DFT results

Calculations on Nb3Mn2Pd in P4/mmm with hybrid DFT (HSE06) yield a volume per atom of 14.9 A^3/atom.
Experimentally, TaGeSi (P6222) has a resistivity of 60 μΩ cm (298 K). Calculations on TaGeSi in Fdd2 with DFT (r2SCAN) yield an electron-phonon resistivity at 300 K of 30.0 μΩ cm.
With DFT (r2SCAN), we obtain for BaClBr in Pnma a lowest optical-branch frequency at the BZ center (negative for an imaginary mode) of 18.37 1/cm, an ε_∞ (isotropic average) of 3.090 and a directionally averaged long-wavelength refractive index of 1.758.
With DFT (PBEsol), we obtain for AlCu3 in R-3m a mean density of states in a window of roughly ±0.4 eV centred on E_F of 0.304 states/eV per atom and an ω_max(Γ) of the simulation cell of 308.0 1/cm.
With SOGGA, we obtain for ZrNi2Zn3 in P6/mmm (remark: without LO-TO splitting) a top zone-centre optical mode of 351 1/cm.
With r²SCAN+rVV10+SOC, we obtain for CsBa2F5 in I4/mmm an electron band mass of 0.50 m_0.
Calculations on Ti4RhCu in Cmmm with hybrid DFT (HSE06) yield a ΔE_f of -0.41 eV atom⁻¹.
With HSE03+SOC, we obtain for Mo4AlPt3 in Amm2 a computed energy band gap of 0.00 eV.